Calculated properties

PBE0-D3(BJ)/SMD//B3LYP-D4 with no outer waters gives the aqueous conversion of [Ba(C4H4O6)(H2O)6] (distorted tricapped trigonal prismatic, singlet, ligand bound by 2 alcohol OH and 1 carboxyl O, protonated at coordinated alcohol O ×2) to [Ba(C4H4O6)(H2O)7] (bicapped square antiprismatic, singlet, ligand bound by 2 alcohol OH and 1 carboxyl O, protonated at coordinated alcohol O ×2) (balanced by liquid water; ligand, in any protonation state: L-tartrate) (remark: not checked against measurements) a standard Gibbs free energy change at 25 °C of 19.6 kJ/mol. rev-vdW-DF2 predicts that the sublimation 1/2 Zr2(C6H15NSi)2(NMe2)4(s) → ZrC10H27N3Si(g) (C6H15NSi has SMILES CC[Si]([N-2])(CC)CC) (molecular crystal, space group P21/c, 2 formula units per primitive cell, hypothetical packing copied from the Ti analogue) (remark: this method missed its lab check on differences between like compounds; this functional's sublimation energies depend on the pseudopotentials) has a static sublimation energy without vibrational contributions of 308.7 kJ/mol and a heat of sublimation at 298 K of 306.4 kJ/mol. RPBE on r2SCAN geometries predicts that Ca diffusion by exchange with a vacancy in ScAl [Pm$\bar{3}$m] (starting from Ca on Al's site and a vacancy of Al, whose lowest pair has Ca moved to Sc's site, rich limits set by the pure elements or spontaneous vacancies, ignoring other compounds) (remark: the same calculation in r2SCAN missed its lab check; the whole cell distorts, so it may depend on the cell's size; an upper bound; diffusion in real samples may be far faster) has an activation energy of diffusion with equilibrium vacancies, Sc-rich of 2.77 eV and an activation energy of diffusion with equilibrium vacancies, Al-rich of 3.63 eV. r2SCAN+rVV10 predicts that a shorted capacitor of polar (Pca21) ZrO2 (001) between CoAl(110) electrodes (8 cation planes thick, CsCl-type CoAl strained to fit the film, abrupt single-domain model, polarization counted from cubic fluorite, polarized from bottom to top, with one O moved from the film's outermost layer into the electrode at the top interface, one per 80 Å², neutral cell) (remark: this method missed its lab check; the electrode is strained by up to 6.5%) has a film-to-electrode O transfer energy ΔE of 2.55 eV. r2SCAN+rVV10 gives one CH4 molecule in amorphous GeSe$_2$ network (remark: not checked against measurements; a learned potential made the glass; in some cells the gas only turns or shifts at the saddle, or the barrier is only a lower bound for its path, or a lower path may be missing) a median permeation barrier over 5 cells (highest point on the lowest-barrier path through the glass, relative to the free gas) of 0.84 eV and a ZPE-corrected permeation barrier (highest point on the lowest-barrier path through the glass, relative to the free gas, median of 5 cells) of 0.91 eV. ωB97M-V/SMD//B3LYP-D4 gives the fourth transition state in the aqueous cleavage of the Si-O bond of Si(OH)F2-OSiH3 (a cluster model of SiO2) by water (4 further explicit waters, in pure water, associative path; at this point: Si-O breaks) a Wiberg bond index of the Si–O bond to the leaving group of 0.25, a q$_{IAO}$(central Si) of 1.99 e and an IAO charge q(O) of the leaving atom of -0.87 e. HSE06 on r2SCAN geometries gives an extra Ag atom in borosilicate glass with four B to 15 Si (charge 0, mean over cells' lowest sites) (remark: not checked against measurements; the glass is a bond-switching model) an E$_{sol}$ (ref. free Ag atom) of 0.05 eV. PBE0-D3(BJ)//ωB97X-D3(BJ) gives the product complex of the gas-phase silylation Cu(iPr-amd) + SiH2Cl2 → Cu(SiHCl2) + HiPr-amd (singlet; HiPr-amd: N,N'-diisopropylacetamidine, iPr-amd: N,N'-diisopropylacetamidinate) (remark: not checked against measurements) an enthalpy relative to the separated reactants at 298 K of -201.2 kJ/mol. LAK on r2SCAN geometries predicts that an In atom (bonded to 5 O; 2.50 Å from the defect) at an O vacancy holding one H (charge +1; as H on metal; the missing O was bonded to 3 In; nearest metals In at 2.1 Å, In at 2.2 Å, In at 2.5 Å, Zn at 3.1 Å and Zn at 3.1 Å) in indium zinc oxide (amorphous, 2 In per 1 Zn) (remark: such values missed their lab check, which had only other elements; a learned potential made the glass) has a quadrupole coupling constant C_Q of ¹¹⁵In of 202 MHz. DD-PBE0 on HSE06 geometries gives a Ti–B defect pair ($\mathrm{Ti_{Mg}}$–$\mathrm{B_{Mg}}$) in magnesia (MgO) (charge -1, spin 1, about Cs symmetry, nucleus: Ti with 6 O at 2.08 to 2.28 Å and 1 B at 2.17 Å, part of the defect and with the most spin) a Voronoi spin population of the atom of 1.334 electrons. RPBE-D3(0) on r2SCAN+rVV10 geometries predicts that one HF molecule on free-standing monolayer h-BN with a triangular 16-atom hole (ten B and six N) whose 12 rim atoms are replaced by O (the relaxed defect's two sides differ, and one is called the upper) (remark: r2SCAN+rVV10 missed its lab check on the few such cases measured; partly strain, at r2SCAN+rVV10's lattice constant; only a gas that has settled in a well meets a barrier) has a saddle-point energy for passage through the sheet, referenced to the gas phase of -0.246 eV. r2SCAN+rVV10 gives the reaction N-SiH2(NHtBu)* + NH2 → N-SiH(NHtBu)* + NH3 (hydrogen abstraction by a radical; following N-H* + SiH2(NHtBu)2 → N-SiH2(NHtBu)* + tBuNH2; the grafted Si is bonded to one NH of the surface) on β-Si$_3$N$_4$(0001) terminated with 6.0 NH$_2$ and 6.0 NH groups per nm² (1.50 nm² cell) an energy of the slab's highest occupied state with respect to vacuum prior to reaction of -4.35 eV, a lowest unoccupied energy level of the starting slab with respect to vacuum of -0.59 eV and an outward dipole change Δμ per cell (TS − initial surface) of -0.15 e Å. RPBE on r2SCAN geometries gives Y diffusion by exchange with a vacancy in niobium mononitride (NbN) [P$\bar{6}$m2] (on Nb's site, paired with a vacancy of Nb) (remark: the same calculation in r2SCAN missed its lab check) an extrinsic diffusion activation energy (fixed vacancy concentration) of 2.21 eV. DFT (PBEsol) gives O diffusion along the Σ3 (111)[1-10] symmetric tilt grain boundary in bcc W (remark: the same calculation in r2SCAN missed its lab check) a substitutional oxygen energy relative to the most stable oxygen state there of 1.40 eV and an energy of the O interstitial relative to the lowest-energy O configuration there of 0.00 eV. r2SCAN+rVV10 predicts that the band of the C-C stretch of CH3 bonded to C (mixed with the C-C stretch of CH2 bonded to C and Si; one mode per cell) at the reacting site after the step O-H* + O-Si(nPr)Cl2* → (O)2Si(nPr)Cl* + HCl (earlier: Si(nPr)Cl3 binds at O-H and loses Cl as HCl) on amorphous SiO$_2$ surface model (OH coverage = 4.1 nm⁻²) (1.5 nm² cell) (remark: such values missed their lab check in r2SCAN+rVV10; one small patch, and a learned potential made the glass; the product may have lower forms) has a harmonic vibrational frequency of 1048 cm^-1 and a harmonic wavenumber after deuteration (H → D) of 865 cm^-1. r2SCAN+rVV10//rev-vdW-DF2 gives the reaction Cu(iPr-amd)* → Cu(CH3CH(CH3)NC(CH3)NC(CH3)CH3)* + H* on Al/Cu-terminated θ-CuAl2(101) (iPr-amd: N,N'-diisopropylacetamidinate) (remark: the same calculation in rev-vdW-DF2 missed its lab check) an activation energy from the adsorbed reactant of 1.49 eV and a transition-state level on the energy profile, with the gas-phase reactant as zero of -3.65 eV. DD-r2SCAN gives a H–Ta defect pair ($\mathrm{H_{i}}$–$\mathrm{Ta_{Hf}}$) in HZO (HfZrO$_4$) [Pc] (net spin 0 μB at charge -2 and 1 μB at charge -3) (remark: such values missed their lab check) a Franck–Condon relaxation energy in charge state -2 after a vertical transition from charge state -3 of 0.83 eV, a dimensionless Huang–Rhys coupling constant S for the defect relaxing in charge state -2 from its charge -3 geometry of 21, an effective vibrational energy ħΩ of the charge -2 state along the -2/-3 configuration coordinate of 30 meV, a Franck–Condon relaxation energy in charge state -3 after a vertical transition from charge state -2 of 0.76 eV, a dimensionless Huang–Rhys coupling constant S for the defect relaxing in charge state -3 from its charge -2 geometry of 19 and an effective vibrational energy ħΩ of the charge -3 state along the -2/-3 configuration coordinate of 30 meV. r2SCAN meta-GGA predicts that polar orthorhombic (Pca21) Hf0.5Zr0.5O2 with La on 12.5% of the cation sites and compensating vacancies on 3.12% of the O sites (clamped to the polar phase's (001) plane at -2% biaxial strain, in its own lowest orientation, one quasi-random Hf14Zr14La4O62 cell) (remark: not checked against measurements) has a smallest of the three pseudocubic lattice parameters of 5.023 Å, an intermediate pseudocubic lattice parameter of 5.202 Å and a long-axis lattice parameter of the pseudocubic cell of 5.338 Å. r2SCAN ΔSCF on HSE06 geometries predicts that an O atom (bonded to 3 Zr at 2.09 to 2.21 Å; 2.5 Å from the defect's centre; 2.7 Å into the amorphous ZrO2 from the interface) at an O vacancy (charge -2; 4.2 Å into the amorphous ZrO2 from the interface) in a stack of a-ZrO$_2$/a-Al$_2$O$_3$ stack (remark: atoms' shifts narrowly missed their lab check; one small model of the interface) has a XPS binding-energy shift of O 1s from the same atom's defect-free value of -0.42 eV. r2SCAN on HSE06 geometries predicts that a C–C defect pair ($\mathrm{C_{O}}$–$\mathrm{C_{O}}$) in beta-gallia [C2/m] (charge +1, spin 1/2, on the O site with 3 Ga at a mean 1.91 Å and the O site with 3 Ga at a mean 1.91 Å, about Ci symmetry, nucleus: Ga with 3 O at 1.81 to 1.87 Å and 1 C at 1.97 Å, 1.97 Å from the atom with the most spin, mean of 2 alike) has a ⁶⁹Ga nuclear quadrupole coupling eQV_zz/h of -17.9 MHz and a Voronoi spin population of the atom of 0.086 electrons. DD-r2SCAN + one-dimensional multiphonon theory with HSE06 coupling predicts that an oxygen–indium divacancy ($\mathrm{V_{O}}$–$\mathrm{V_{In}}$) in bixbyite indium sesquioxide (on the In site with 6 O neighbours at a mean 2.19 Å, net spin 1 μB at charge +2 and 0 μB at charge +1) (remark: one charge is never the lowest (negative U); the host also self-traps holes; from an extrapolated curve; the repulsion is overstated; such values missed their lab check badly, and real capture can be far faster) has a direct multiphonon hole capture cross-section at 300 K, charge state +1 of 1.1e-21 cm². PW6B95-D3(BJ)//ωB97X-D3(BJ) predicts that the vapor-phase exchange reaction of Ir(CH$_2$CHCH$_2$)(CO)$_3$ with SiH$_3$N(CH$_3$)$_2$ yielding Ir(N(CH$_3$)$_2$)(CO)$_3$ and SiH$_3$CH$_2$CHCH$_2$ (remark: not checked against measurements) has a Δ$_r$H(298 K) of 79.8 kJ/mol. PBEsol on r2SCAN+rVV10 geometries gives an unsupported (100) thin film of β-phase (C2/m) Ga$_2$O$_3$ with a thickness of 6 cation layers (indexed on a 12.2 × 3.0 × 5.8 Å cell, 2×1 cell, bare, doped with 1 Sn for Ga and 1 N for O per 35 Å² cell, dopants in the outermost cation layer) (remark: not checked against measurements) a solution energy (taking up rutile SnO2 and NH3 and giving off β-Ga2O3 and H2O) of 1.691 eV per Sn and a change in vacuum-level offset upon doping (face nearer the dopants minus far face) of 0.06 eV. PBEsol ΔSCF on r2SCAN+rVV10 geometries gives a surface Mo atom (bonded to O and 10 Mo, and to O of the adsorbate; 1.1 Å below the adsorbate-free surface's top heavy atom) beside reacted BuPO3H2 (split into C4H10O3P (on Mo) and H (on O)) on (110) surface of molybdenum with a 2×1 superstructure of oxygen in threefold hollows at half-monolayer coverage (coverage 0.55 per nm²) (remark: its lab check passed, but had no case like this; other products may be lower) a Mo 3d5/2 core-level binding energy relative to E$_F$ (calibrated against one experimental peak) of 228.19 eV and a Mo 3d5/2 binding energy shift relative to the substrate peak of 0.30 eV. r2SCAN+rVV10 gives the band of the O-H stretch of hydrogen-bonded OH bonded to Ga and In (the higher in wavenumber of 2 such; one mode per cell) at the reacting site after the step O-H* + MoO2Cl2 → O-MoO2Cl* + HCl on amorphous InGaZnO4 with 6.9 OH per nm² (1.2 nm² cell) (remark: not checked against measurements; one small patch, and a learned potential made the glass; the product may have lower forms) a surface-normal component of the infrared intensity per cell of 82 km/mol. rev-vdW-DF2 predicts that the reaction Ni(CH3N(CH3)CH2CHN(CH3)CH3)Cl2* → NiCl2* + CH3N(CH3)CH2CHN(CH3)CH3* on Ni(111) (remark: this method puts whole depositions too far uphill) has a ΔE$_{rxn}$ (species adsorbed separately) of 0.06 eV. B3LYP-D4/C-PCM with no outer waters predicts that [Mg(NO$_3$)(OH)(H$_2$O)$_4$](aq) (octahedral, singlet, ligand bound by 1 O; ligand, in any protonation state: nitrate) has an O–H distance for the bond involving the most positive hydrogen atom of 0.970 Å, a vibrational ZPE of 327.1 kJ/mol and a coordination number of Mg of 6. harmonic transition-state theory on optB88-vdW//rev-vdW-DF2 predicts that the reaction TiCpCl3* + H* → TiCl3* + CpH* on Si/Ti-terminated C54-TiSi2(131) (axes a < b < c) (remark: the same calculation in rev-vdW-DF2 missed its lab check on barriers; the saddle is only one stage's, and another may be higher; DFT didn't follow the whole path) has a log10 of the forward rate coefficient in s⁻¹ per surface site at 200 °C, for unit coverages of the reactants of -4.6, a log10 of the forward rate coefficient in s⁻¹ per surface site at 300 °C, for unit coverages of the reactants of -1.6, a log10 of the forward rate coefficient in s⁻¹ per surface site at 400 °C, for unit coverages of the reactants of 0.5 and a log10 of the reverse reaction rate per site in s⁻¹ at unit coverages and 300 °C of -7.2. r2SCAN meta-GGA predicts that monoclinic P21/c Hf$_{0.5}$Zr$_{0.5}$O$_2$ with 6.25% cation-site Ca doping and 3.12% of O sites vacant for charge compensation (clamped to the polar phase's (111) plane at 0% biaxial strain, in its own lowest orientation, one quasi-random Hf15Zr15Ca2O62 cell) (remark: not checked against measurements; the monoclinic phase is strongly distorted) has a ΔE relative to the polar Pca2_1 film of 37.8 meV per formula unit. r2SCAN+rVV10 predicts that the reaction HF(g) → F(surface) + 1/2 H2(g) on Si(111) terminated with 1 ML F (one per top Si atom) and carrying an extra 10.4 F/nm² (1.15 nm² cell) (remark: this method missed its lab check on metals; a rebuilt layer, which a real surface needn't reach) has an integral reaction energy at this coverage, averaged from zero coverage of -1.27 eV. r2SCAN meta-GGA predicts that a Re–F defect pair ($\mathrm{Re_{Mo}}$–$\mathrm{F_{S}}$) in molybdenite (molybdenum(IV) sulfide) [P6$_3$/mmc] (2H polytype, at the measured lattice, charge 0, atom: F with 2 Mo at 2.14 Å, part of the defect) has a ground-state Bader charge of F of -0.71 e. transition-state theory on r2SCAN+rVV10 predicts that the reaction Si-N + H2 → Si-H + H-N of one molecule with one Si-N bond in a-SiCN:H with 21 at.% H (modeled as Si$_{46}$N$_{32}$C$_{26}$H$_{28}$) (at one 1.94 Å bond picked for a low transition state, with the attacked Si bonded to 2 N and 2 C, and the leaving N to 3 Si at angles of 103° and 144° to the bond) (remark: not checked against measurements; the glass is a bond-switching model; no tunnelling or back reaction) has a lg A at 25 °C (prefactor A in s⁻¹, incl. ZPVE contribution) of 11.6, a lg A at 400 °C (prefactor A in s⁻¹, incl. ZPVE contribution) of 11.6 and a lg A at 900 °C (prefactor A in s⁻¹, incl. ZPVE contribution) of 11.5.